Computed values

transition-state theory on HSE06-D3(BJ)//r2SCAN+rVV10 gives the reaction SbH3(g) → SbH2* + H* (dissociative adsorption) at the two atoms of one dimer (bare Si and bare Si) on otherwise chlorine-covered, 2×1-reconstructed (001) surface of silicon (cell area 2.36 nm²) (remark: r2SCAN+rVV10 missed its lab check on barriers) a log10 of the rate constant of crossing the barrier in s⁻¹ (from the adsorbed state, 400 °C) of 9.6, a log10 of the rate constant of crossing the barrier in s⁻¹ (from the adsorbed state, 600 °C) of 10.3, a log10 of the rate constant of crossing the barrier in s⁻¹ (from the adsorbed state, 800 °C) of 10.8 and a log10 of the rate constant of crossing the barrier in s⁻¹ (from the adsorbed state, 1000 °C) of 11.1.